β-Pt2Si, (10-10) slab, 16.9 Å film by vdW-DF2 (remark: doubtful: it includes the strain energy of another functional's geometry) => specific surface energy 1.0 J m⁻²
D023 HfAl3, Mo_Hf, 1 in 10 by MACE-MPA-0 (machine-learned potential) => ΔE_sub 0.9 eV
corundum-type In2O3, Si_In, 25% Si by PBEsol => length of lattice vector a 5.355 Å, mean dopant–neighbour distance over the 6 closest atoms 1.838 Å, ΔV/V (per-atom volumes) -7.058 %
rock-salt YBi, (001) slab, 12.5 Å film by r²SCAN => density of states N(E) averaged over approximately EF ± 0.2 eV 0.089 states/eV per atom
CoCu (space group C2/m), (100) slab, 16.2 Å film by vdW-DF-cx => magnetic moment per atom 0.8 μB/atom
ordered GeS0.5Se0.5, 2D sheet by PBEsol => length of lattice vector a 3.848 Å, unit-cell edge length b 4.038 Å, thickness t measured between outermost atomic centres 2.483 Å
ordered Ba0.5Sr0.5PbO3 (space group Imm2) by PBEsol => formation enthalpy -1.8 eV per atom
TiGe2, (001) thin film, about 11 Å thick, with Nb for the outermost Ti by PBE => vacuum work function 4.2 eV
BN (space group Fmm2) by rev-vdW-DF2 => harmonic mean of the directional hole effective masses 0.932 m0
Ni, Cd_Ni, 1 in 27 by MACE-MPA-0 (machine-learned potential) => ΔE_sub 1.0 eV
PbSO3 (space group P21/m) by HSE06@PBE => calculated minimum vertical band gap 4.432 eV
TaVC2 (space group P4/mmm) by PBEsol => density of states N(E) averaged over approximately EF ± 0.4 eV 0.498 states/eV per atom